DFT results

Within hybrid DFT (HSE06), CsK2Cu3As2 (R-3m) is found to have a computed E_g (direct) of 1.986 eV.